Simulation summary

Task: estimate the evGW0@r²SCAN result for Pb3Ge3S2Se2Te2 in Cm (at the lattice parameters of Sn3Ge3S2Se2Te2).
Answer: calculated energy band gap 0.54 eV

Task: estimate the HSEsol result for Al3As2Sb in Pmn21.
Answer: calculated minimum direct band gap 1.267 eV

Task: estimate the rev-vdW-DF2 result for Ca2CuIn in P4/mmm (remark: doubtful).
Answer: mean Fermi speed 4.635 10⁵ m/s

Q: What does MACE-MPA-0 (machine-learned potential) give for Cu2GaFeTe4 in I-4?
A: The minimum optical phonon frequency ω_min at the Γ point (imaginary modes negative) is 65.36 1/cm.

Q: What does r²SCAN+D3(BJ) give for ordered Al0.5Ga0.5Se in Cm (at the lattice parameters of AlGaTe2) (remark: without LO-TO splitting)?
A: The maximum zone-center phonon frequency (no LO-TO splitting) is 386 1/cm.

Q: What does CHGNet 0.3.0 (machine-learned potential) give for ZrS in I4_1md (remark: without LO-TO splitting)?
A: The maximum zone-center phonon frequency (no LO-TO splitting) is 249 1/cm.

Task: estimate the SevenNet-0 (machine-learned potential) result for FeInAl2 in I4/mmm.
Answer: ΔE_f 0.09 eV/atom

Task: estimate the MACE-MPA-0 (machine-learned potential) result for VCu3 in Pm-3m.
Answer: minimum optical phonon frequency ω_min at the Γ point (imaginary modes negative) 137.3 1/cm

Q: What does r²SCAN+D3(BJ) give for ordered Sc0.5In0.25Ga0.25N in R3m?
A: The static dielectric constant κ is 42.4.

Task: estimate the SCAN+rVV10 result for Ca2CdTe3 in P-3m1.
Answer: directionally averaged hole effective mass (harmonic mean) 0.426 m0

Task: estimate the SevenNet-0 (machine-learned potential) result for Y2ZnIn3 in Cm.
Answer: Hill-averaged shear modulus G_H 10.73 GPa, E_VRH 30.36 GPa, ν_VRH 0.415, aggregate compressional wave velocity V_P 3.319 km/s, transverse elastic wave velocity in the polycrystal 1.264 km/s and Debye temperature from elastic wave velocities 147.5 K

Task: estimate the DFT (r2SCAN) result for MgLa2Zn3Al4 in P-4m2.
Answer: ΔE_f -0.43 eV/atom

Q: What does r²SCAN50+SOC give for CsCdTlCl6 in P312 (+1.5% equibiaxial strain in (0001), other strain components zero)?
A: The calculated energy band gap is 6.44 eV.

Task: estimate the r²SCAN+D3(BJ)-ATM result for Y3Sc2In2N7 in R-3m.
Answer: ΔE_f -1.47 eV/atom

Task: estimate the DFT-PBEsol result for ScGeNO2 in Imma (remark: doubtful).
Answer: ⟨ε_∞⟩ 6.938 and zero-frequency electronic refractive index (directional average) 2.634

Q: What does PET-OMAD-S+D3(BJ) (machine-learned potential) give for NbSe2I2 in C2/m (remark: doubtful: it relaxed to a cell whose proportions differ from the given one's by over 8%)?
A: The cell volume per atom is 26.3 Å3/atom.

Task: estimate the evGW0@r²SCAN result for NbRhSn in F-43m (-0.75% uniaxial strain along [111]).
Answer: calculated energy band gap 1.01 eV

Q: What does hybrid DFT (HSE06) give for Sr2TaNO3 in Cmcm (remark: without LO-TO splitting)?
A: The maximum zone-center phonon frequency (no LO-TO splitting) is 1005 1/cm.

Task: estimate the rMS-RPBEl result for TaZr2CN2 in I4mm (remark: doubtful: it includes the strain energy of another functional's geometry).
Answer: ΔE_f -1.14 eV/atom

Task: estimate the r²SCAN+rVV10 result for ScCu4Al in F-43m.
Answer: ΔE_f -0.31 eV/atom

Task: estimate the EAM (force field) result for Fe3PtPd2 in Cmmm.
Answer: cell volume per atom 13.1 Å3/atom

Q: What does PET-MAD-S 1.6 (machine-learned potential) give for B7P2As3Sb2 in R3m?
A: The minimum optical phonon frequency ω_min at the Γ point (imaginary modes negative) is 63.77 1/cm.

Task: estimate the GLLB-SC result for rock-salt CaO in Fm-3m.
Answer: calculated energy band gap 7.32 eV
Measurements on it find a band gap of 6.9 eV (direct, from optical data).

Q: What does MACE-MPA-0+D3(BJ) (machine-learned potential) give for ordered In0.5Ga0.25Al0.25As0.75P0.25 in Cm?
A: The cell volume per atom is 24.9 Å3/atom.